When Li2EuS2 (P-3m1) (U: 5, valence: 2) is calculated with r2SCAN+U, with Eu²⁺ and U = 5 eV, the position of the highest filled 4f level by r2SCAN+U is 0.9 eV and the position of the lowest empty 4f level by r2SCAN+U is 11.2 eV.